{"formula": "rhombohedral Ti3Au2C2", "sg": "R-3m", "xc": "PBEsol", "volume per atom [A^3/atom]": 13.1}
{"formula": "Gd3Lu4ScH8O8", "sg": "P-4m2", "xc": "r2SCAN", "density [g/cc]": 8.00, "E_hull (compound itself excluded from the hull) [meV/atom]": 26, "crystal binding energy relative to isolated atoms [eV/atom]": 5.54}
{"formula": "312 MAX phase Ti3SnC2", "xc": "r2SCAN", "computed electronic band gap [eV]": 0.00}
{"formula": "cubic Pb2Ho2O7", "sg": "Fd-3m", "xc": "r2SCAN", "volume per atom [A^3/atom]": 13.7}
{"formula": "Hf8N", "sg": "P2/m", "case": "(11-2) surface", "xc": "r2SCAN", "surface energy σ [J/m2]": 2.00}
{"formula": "As2S3", "sg": "P63cm", "xc": "HSE06", "computed minimum vertical gap between the valence and conduction bands [eV]": 2.82, "measured": "As2S3 (phase not stated): smallest direct gap = 2.8 eV (single crystal, absorption)"}
{"formula": "orthorhombic GdMgBO4", "sg": "Pnma", "xc": "harmonic phonons (r2SCAN, with PBEsol's Born charges)", "min. optical phonon freq. at Γ (DFT-r2SCAN, neg. if imag.) [1/cm]": 94, "frequency of the top phonon branch at Γ at the r2SCAN level, ignoring LO-TO splitting [1/cm]": 1006, "lowest r2SCAN vibrational frequency among modes that double the unit cell (negative for an imaginary mode) [1/cm]": 51, "softest unstable phonon frequency calculated with the r2SCAN functional (negative, or 0 if there is none) [1/cm]": 0, "highest lattice vibrational frequency from the r2SCAN meta-GGA [1/cm]": 1104, "r2SCAN phonon frequency averaged over all modes [1/cm]": 458}
{"formula": "Li3LaSb2", "sg": "P-3m1", "xc": "r2SCAN", "enthalpy of formation [eV/atom]": -1.03}
{"formula": "cubic Na3La(O2)3", "sg": "P213", "xc": "HSE06", "computed minimum vertical gap between the valence and conduction bands [eV]": 5.15}
{"formula": "monoclinic CuCo7As16O48", "sg": "C2/m", "xc": "HSE06", "remark": "the magnetic order is undecided", "magnetic moment per atom [Bohr magnetons per atom]": 0.03}
{"formula": "monoclinic Cs4ZnSe3", "sg": "P21/m", "case": "(100) surface plane", "xc": "r2SCAN+rVV10", "surface energy σ [J/m2]": 0.24}
{"formula": "rhombohedral Y3ThN4", "sg": "R-3m", "xc": "r2SCAN+rVV10", "enthalpy of formation [eV/atom]": -1.96}
{"formula": "tetragonal CuRh2O4", "case": "(103) surface plane", "xc": "r2SCAN", "surface energy σ [J/m2]": 1.48}
{"formula": "orthorhombic PtAl3", "sg": "Pnma", "xc": "r2SCAN", "magnetic moment per atom [Bohr magnetons per atom]": 0.00}
{"formula": "wurtzite-stannite Li2CdGeS4", "xc": "HSE06", "computed electronic band gap [eV]": 3.51, "measured": "band gap = 3.15 eV"}
{"formula": "monoclinic CuGa2(SeO3)4", "sg": "P21/c", "xc": "r2SCAN+U+rVV10", "density [g/cc]": 4.61, "E_hull (compound itself excluded from the hull) [meV/atom]": -15}
{"formula": "tetragonal Hg4CdTeSe4", "sg": "I-4m2", "xc": "r2SCAN+rVV10", "volume per atom [A^3/atom]": 30.0}
{"formula": "monoclinic YCdAsSe", "sg": "C2/m", "case": "(10-2) surface plane", "xc": "r2SCAN+rVV10", "valence band maximum below the vacuum level [eV]": 5.00}
{"formula": "Pb2Os2O7", "sg": "Fd-3m", "case": "(111) surface", "xc": "r2SCAN", "surface energy σ [J/m2]": 0.80}
{"formula": "orthorhombic HfGe", "sg": "Pnma", "case": "(110) surface plane", "xc": "r2SCAN", "surface energy σ [J/m2]": 1.46}
{"formula": "hexagonal ScIn3P4", "sg": "P63mc", "xc": "r2SCAN+rVV10", "density [g/cc]": 4.14, "E_hull (compound itself excluded from the hull) [meV/atom]": 167, "crystal binding energy relative to isolated atoms [eV/atom]": 3.82}
{"formula": "BaMn2AsN", "sg": "Cmcm", "xc": "r2SCAN", "B_0 [GPa]": 66}
{"formula": "tetragonal Ba2CuTeO6", "sg": "I4/mmm", "xc": "r2SCAN+U, under hydrostatic pressure", "hydrostatic bulk modulus [GPa]": 114}
{"formula": "monoclinic Hg3As4O12I2", "sg": "C2/m", "xc": "r2SCAN+rVV10", "enthalpy of formation [eV/atom]": -1.06}